Task: estimate the anisotropic Eliashberg theory in r2SCAN result for Al3 Sr1 Zn1 in I4mm, No. 107.
Answer: superconducting transition temperature from anisotropic Eliashberg theory with the r2SCAN functional 0.0 K